Calculated properties

## Pb3Zn2Se2Te3 (space group Immm)
r2SCAN results
ρ_calc: 7.523 g/cc
average nearest-neighbor distance: 2.860 Å
a: 4.114 Å
b: 6.404 Å
c-axis length: 21.67 Å
average nearest-neighbor distance at the 6-coordinate Zn site: 2.892 Å

## BaSrRhPb (space group No. 160)
r2SCAN results
ρ_calc: 5.427 g/cc
average nearest-neighbor distance: 3.059 Å
a: 4.716 Å
c-axis length: 25.50 Å
average nearest-neighbor distance at the 3-coordinate Pb site: 2.725 Å

## MnRuSi (space group No. 8)
PBEsol results
ρ_calc: 8.608 g/cc
average nearest-neighbor distance: 2.438 Å
a: 6.992 Å
b: 4.043 Å
c-axis length: 5.025 Å
conventional-cell β: 90.02 degrees

## LiHfIrSi (space group No. 216)
HSE06 results
ρ_calc: 11.73 g/cc
average nearest-neighbor distance: 2.652 Å
a: 6.124 Å
average nearest-neighbor distance at the 8-coordinate Hf site: 2.652 Å

## InPbIO6 (space group No. 149)
r2SCAN results
ρ_calc: 6.726 g/cc
average nearest-neighbor distance: 1.996 Å
a: 5.435 Å
c-axis length: 5.259 Å
average nearest-neighbor distance at the 6-coordinate In site: 2.168 Å

## α-molybdenum monoboride
r2SCAN results
ρ_calc: 8.614 g/cc
average nearest-neighbor distance: 2.090 Å
a: 3.116 Å
c-axis length: 16.96 Å
average nearest-neighbor distance at the 7-coordinate Mo site: 2.346 Å
measured: density 8.77 g/cm³ (tetragonal, X-ray density), a = 3.11 Å (MoB type)

## Zr3Pd3Al2Ga (space group No. 40)
r2SCAN results
ρ_calc: 7.508 g/cc
average nearest-neighbor distance: 2.671 Å
a: 7.103 Å
b: 12.46 Å
c-axis length: 7.161 Å

## Cu6AgAuZn4 (space group No. 139)
r2SCAN results
ρ_calc: 10.02 g/cc
average nearest-neighbor distance: 2.538 Å
a: 4.176 Å
c-axis length: 18.01 Å
avg. 1NN shell distance (Cu site): 2.712 Å

## NbSi (space group No. 194)
r2SCAN results
ρ_calc: 6.258 g/cc
average nearest-neighbor distance: 2.661 Å
a: 3.048 Å
c-axis length: 7.982 Å
minimum nearest-neighbour distance for Nb: 2.661 Å

## TiNbPtSi3 (space group No. 38)
PBEsol results
ρ_calc: 7.564 g/cc
average nearest-neighbor distance: 2.496 Å
a: 3.501 Å
b: 3.436 Å
c-axis length: 15.33 Å
average nearest-neighbor distance at the 14-coordinate Nb site: 2.933 Å

## ScAl2BP4 (space group Imm2)
r2SCAN results
ρ_calc: 2.521 g/cc
average nearest-neighbor distance: 2.198 Å
a: 3.816 Å
b: 11.84 Å
c-axis length: 6.811 Å
average nearest-neighbor distance at the 5-coordinate Sc site: 2.577 Å

## Ga2CrTeO8 (space group No. 65)
r2SCAN results
ρ_calc: 6.047 g/cc
average nearest-neighbor distance: 1.910 Å
a: 6.284 Å
b: 6.524 Å
c-axis length: 5.989 Å
average nearest-neighbor distance at the 6-coordinate Ga site: 1.977 Å

## Ca3RhO6 (space group Fm-3m)
r2SCAN results
ρ_calc: 3.983 g/cc
average nearest-neighbor distance: 2.113 Å
a: 8.104 Å
average nearest-neighbor distance at the 6-coordinate Rh site: 1.889 Å

## Mn3CoRuGe3 (space group P6322)
PBEsol results
ρ_calc: 8.477 g/cc
average nearest-neighbor distance: 2.434 Å
a: 6.983 Å
c-axis length: 5.035 Å
average nearest-neighbor distance at the 8-coordinate Ru site: 2.491 Å

## NbCoPb (space group P-62m)
PBEsol results
ρ_calc: 11.91 g/cc
average nearest-neighbor distance: 2.615 Å
a: 6.937 Å
c-axis length: 3.605 Å
average nearest-neighbor distance at the 12-coordinate Pb site: 2.902 Å

## Cd2GeSe4 (space group No. 121)
r2SCAN results
ρ_calc: 5.056 g/cc
average nearest-neighbor distance: 2.452 Å
a: 6.171 Å
c-axis length: 10.58 Å
minimum nearest-neighbour distance for Cd: 2.663 Å